Compound  Space group  Theory  B0 [GPa]
Y3AsTe2  P-3m1  HSE06  69